Q: What does HSEsol give for KEuPSe4 (space group P21/m)?
A: The spin magnetic moment of Eu is 6.92 Bohr magnetons.

Task: estimate the r2SCAN+D3 result for tetragonal Mo5Si3.
Answer: unit-cell parameter a 9.600 angstrom and c 4.870 angstrom
In experiments on it, a = 9.62, c = 4.9 Å (pure, not carbon-stabilised).